Calculated properties

Crystal  Space group  System  Method  Result
GdHBr₂  P6₃/mmc, hexagonal  on the lattice of ErHBr2  r2SCAN+D3(BJ)  total magnetic moment per atom 1.75 μB per atom
GaBiO₄  Cmmm, orthorhombic  -  SevenNet-l3i5 (machine-learned potential)  G_VRH 62.15 GPa; VRH Young's modulus 162.3 GPa; Poisson's ratio (Voigt–Reuss–Hill average) 0.306; polycrystalline longitudinal elastic wave velocity vl 5.385 km/s; transverse elastic wave velocity in the polycrystal 2.849 km/s; Debye temperature ΘD from the average sound velocity 409.8 K